compound & space group & functional & result \\
\hline
ScSn$_2$ & No. 141 & r2SCAN & imaginary part of the dielectric constant due to interband transitions at 3 eV 18; imaginary part of the dielectric constant due to interband transitions at 5 eV 9.7 \\
Ra2PbSe3 & Immm & r2SCAN shifted to the HSE06 gap with spin–orbit coupling & refractive index at 589 nm for light polarized along a 3.11; refractive index along the b axis at 589 nm 3.98; index of refraction for c-polarized light (589 nm) 2.93 \\
HfZrON2 & I4mm & r2SCAN & spin-orbit-corrected cohesive energy E$_{coh}$ 7.19 eV atom⁻¹ \\
Ca$_{14}$LaMg & No. 123 & r2SCAN & elastic constant C$_{11}$ 38.0 GPa; elastic constant C$_{12}$ 1.4 GPa; elastic constant C$_{13}$ 16.0 GPa; elastic constant C$_{33}$ 22.9 GPa; elastic constant C$_{44}$ 18.5 GPa; elastic constant C$_{66}$ 5.3 GPa \\
VRuRh & No. 156 & r2SCAN & imaginary part of the dielectric constant due to interband transitions at 3 eV 34; imaginary part of the dielectric constant due to interband transitions at 5 eV 9.1 \\
Li$_2$AgTcCl$_8$ & No. 12 & r2SCAN & average atomic basin volume of lithium from Bader analysis 3.9 Å3; average atomic basin volume of silver from Bader analysis 17.7 Å3; average atomic basin volume of technetium from Bader analysis 12.3 Å3; average atomic basin volume of chlorine from Bader analysis 30.5 Å3 \\
SrCa$_2$S$_3$ & No. 71 & r2SCAN shifted to the HSE06 gap & optical absorption edge at 1 μm⁻¹ (direct transitions only) 4.07 eV; theoretical offset of the absorption onset above the band gap 0.65 eV; optical absorption edge at 10 μm⁻¹ (direct transitions only) 4.26 eV; direct absorption coefficient at 589 nm 0.00 per μm; photovoltaic efficiency limit of a 0.5 μm film from direct optical transitions 0.0 % \\
AuZnGe & No. 216 & r2SCAN & position of the reflectivity dip 570 nm; R$_{min}$ at the reflectivity dip 46 % \\
TlCuMnTeSe$_2$ & No. 11 & r2SCAN & E$_F$-referenced center of mass of the occupied Mn 3d partial DOS -3.42 eV; number of electrons in occupied 5s states per Te atom 1.8; E$_F$-referenced center of mass of the occupied Te 5s partial DOS -11.15 eV; number of electrons in occupied 5p states per Te atom 4.5; E$_F$-referenced center of mass of the occupied Te 5p partial DOS -2.53 eV; number of electrons in occupied 4p states per Se atom 4.7 \\
Y$_3$Ni$_4$Si$_4$ & No. 71 & r2SCAN & real part ε$_1$ of the complex permittivity for 633 nm light -2.6; imaginary part of the relative permittivity at 633 nm 12 \\
Dy$_3$NiGaS$_7$ & No. 173 & r2SCAN & ΔE$_f$ -1.77 eV atom⁻¹ \\
AgBrF3 & P1 & HSE06 & theoretical direct band gap 1.82 eV \\
Co$_2$GaGe & No. 225 & r2SCAN & bulk modulus B 182 GPa \\
MgCu6Al8 & R-3 & r2SCAN & volume-specific absorption cross-section σ$_{abs}$/V of a small sphere in H₂O (400–700 nm) 8.6 μm²/μm³; volume-specific absorption cross-section σ$_{abs}$/V of a small sphere in H₂O (700–1350 nm) 5.8 μm²/μm³ \\
Mg$_2$RhZn$_6$ & No. 164 & r2SCAN & PDOS(E$_F$) of rhodium 4d orbitals per eV per atom of Rh 0.41; PDOS(E$_F$) of zinc 3d orbitals per eV per atom of Zn 0.007 \\
NiBi$_2$ & No. 12 & r2SCAN & shear modulus G 18.8 GPa; Young's modulus (Y) 49.4 GPa; Poisson's ratio σ 0.31; crystal density 10.9 g cm⁻³; B 41.4 GPa; A$_U$ 1.2 \\